First-principles data

## cation-codoped polar orthorhombic Hf₀.₅Zr₀.₅O₂ containing Sc (9.38% of cation sites) and P (9.38% of cation sites), fully relaxed, single Hf₁₃Zr₁₃Sc₃P₃O₆₄ SQS
r2SCAN+rVV10 results
remark: not checked against measurements
unit-cell edge length a: 5.289 Å
lattice constant b: 5.010 Å
c lattice parameter: 5.055 Å

## 3C-SiC(001)-2×1, otherwise covered with H, reaction CH3* → CH2* + H* (decomposition of an adsorbed fragment; the group's H moves to a surface Si atom that is bonded to its site) at the two atoms of one dimer (Si-CH3 and bare Si), cell cross-section 1.52 nm² parallel to the surface
rev-vdW-DF2//r2SCAN+rVV10 results
remark: r2SCAN+rVV10 missed its lab check on barriers
E_a: 2.23 eV
energy barrier of the reverse step: 1.61 eV

## indium zinc oxide (amorphous, 1 In per 5 Zn), Zn atom (bonded to 4 O; 3.73 Å from the defect) at an O vacancy (charge +2; the missing O was bonded to 4 Zn; nearest metals Zn at 2.1 Å, Zn at 2.4 Å, Zn at 2.5 Å, Zn at 3.1 Å and Zn at 3.2 Å)
HSE06 on r2SCAN geometries results
remark: such values missed their lab check; a learned potential made the glass; includes a lasting rearrangement of the glass
⁶⁷Zn quadrupolar coupling constant C_Q: 18.2 MHz

## O vacancy near the interface of Hf₀.₅Zr₀.₅O₂/SiO₂ on Si(001), 0.6 Å into the amorphous SiO2 from interface 2, the first interface of SiO2 with Hf0.5Zr0.5O2, at a site bonded to 2 Si
HSE06 results
remark: one site in one model
net magnetic moment (spin only) in charge state 0: 0.00 μ_B
shortest distance between Si atoms on opposite sides of the vacancy, charge state 0: 2.40 Å

## gaseous TeI4, name: tellurium tetraiodide
binary-encounter-Bethe (BEB) theory on G0W0 levels//ωB97X-D3(BJ) results
remark: not checked against measurements
electron ionization (EI) cross-section peak energy: 51 eV

## gas-phase ligand exchange Ti(CH3)2Cp2 + AlH3 → TiH(CH3)2Cp + AlH2Cp
PW6B95-D3(BJ)//ωB97X-D3(BJ) results
remark: not checked against measurements
H(TS) − ΣH(isolated starting reactants) at 298 K for step 2 of 2 on the singlet path: 10.0 kJ/mol

## zinc-blende GaP (F-43m), Ga on P's site, charge -1, spin 1/2, about Cs symmetry, nucleus: P with 4 Ga at 2.36 to 2.37 Å, 3.9 Å from the atom with the most spin, mean of 2 alike
r2SCAN on HSE06 geometries results
remark: the isotropic part lacks core polarization
A_iso(³¹P): 73.9 MHz
axial hyperfine parameter b of phosphorus-31 (with A∥ = a + 2b): 18.6 MHz

## ruthenium monosilicide (Pm-3m), solute Pd atoms, chemical potentials bounded by the elemental phases or spontaneous vacancy formation, competing compounds not considered
PBEsol on r2SCAN geometries results
remark: not checked against measurements
Q_int (equilibrium, Ru-rich, from the most stable site): 6.99 eV
Q_int (equilibrium, Si-rich, from the most stable site): 7.91 eV

## Ni(Me-amd)2 adsorbed on Al/Ni-terminated NiAl(110) precovered with 11.0 H per nm², 1.64 nm² cell, Me-amd: N,N'-dimethylacetamidinate
rev-vdW-DF2 results
remark: this method missed its lab check on clean surfaces
adsorbate binding energy (negative = attractive): -3.33 eV
E_ads − E_ads(clean surface), positive if weaker: 0.00 eV

## V_O + N near the interface of a-Al₂O₃ on a-InGaZn₄O₇, 6.4 Å from interface 1 on the amorphous InGaZn₄O₇ side
HISS results
remark: one site in one model; a metastable level in HSE06; includes a wider rearrangement of the stack; the same calculation in HSE06 missed its lab check
(+4/+3) charge transition level above the VBM of amorphous InGaZn₄O₇: 1.66 eV
(+3/+2) charge transition level above the VBM of amorphous InGaZn₄O₇: 1.65 eV

## alpha-Al2O3 (R-3c), Pd on Al's site, charge 0, spin 1/2, about C1 symmetry, nucleus: O with 4 Al at 1.83 to 2.01 Å, 4.24 Å from the atom with the most spin
DD-PBE0 on HSE06 geometries results
Fermi contact hyperfine coupling a_iso of ¹⁷O: -4.33 MHz
¹⁷O anisotropic HFCC A_aniso (A∥ = A_iso + 2A_aniso): -1.13 MHz
¹⁷O quadrupole coupling constant: 2.19 MHz
net unpaired spin inside the atomic Voronoi polyhedron: 0.006 electrons

## gas-phase dissociative ionization e⁻ + Pd(OH)(hfac) → Pd(hfac) + OH⁺ + 2 e⁻, hfac: hexafluoroacetylacetonato
r2SCAN-D4//ωB97X-D3(BJ) results
remark: not checked against measurements
thermochemical threshold at 0 K: 15.58 eV